BaInAuGe2 (I4mm) by rev-vdW-DF2 → density of states within about 0.4 eV of the Fermi level 0.364 states/eV per atom
TaS2 (R-3m, rhombohedral), Te_S (site 2 of 2), 1 out of 16 by rVV10 → density of states within about 0.4 eV of the Fermi level 0.489 states/eV per atom
SnTe2 (P6_3mc, hexagonal), Sb_Te (site 1 of 2), 1 out of 16 by r2SCAN+rVV10 → density of states within about 0.4 eV of the Fermi level 0.451 states/eV per atom
AlPt6Mg5 (Immm, orthorhombic) by rev-vdW-DF2 → density of states within about 0.4 eV of the Fermi level 0.231 states/eV per atom
L10 IrNb, Lu_Nb, 25% Lu substitution by v2-sregTM → density of states within about 0.4 eV of the Fermi level 0.886 states/eV per atom
In6Ag6Ca (C2/m, monoclinic) by PBEsol → density of states within about 0.4 eV of the Fermi level 0.334 states/eV per atom
Cu2MgCaP2 (P-3m1, trigonal) by r2SCAN → density of states within about 0.4 eV of the Fermi level 0.081 states/eV per atom
Hf4In2BN (P-3m1), Pb substituting for In, 1 in 8 by PBEsol → density of states within about 0.4 eV of the Fermi level 0.384 states/eV per atom
RhIr3La2Si4 (C222, orthorhombic), As_Si (next to 4 Ir and 1 Si), 1 out of 12 by PBEsol → density of states within about 0.4 eV of the Fermi level 0.423 states/eV per atom
YRuO4 (P21/c) by r2SCAN → density of states within about 0.4 eV of the Fermi level 0.552 states/eV per atom
AgAu2Pd9 (P4/mmm, tetragonal) by r2SCAN+SOC → density of states within about 0.4 eV of the Fermi level 1.148 states/eV per atom
Si4C (Imm2, orthorhombic), As_Si (site 2 of 5), 1 out of 40 by r2SCAN+SOC → density of states within about 0.4 eV of the Fermi level 0.087 states/eV per atom